Computed values

formula & system & theory & remark & proportion of sites with a stable charge of 0 [%] & proportion of sites with a stable charge of +2 [%] \\
\hline
pair of hydrogen atoms in a single oxygen vacancy in a-InGaZnO$_{4}$ at a low density of 4.75 g/cm³ & 8 electron-trapping sites sampled, Fermi level at the CBM & HISS & a learned potential made the glass; not checked against measurements & 75 & 25 \\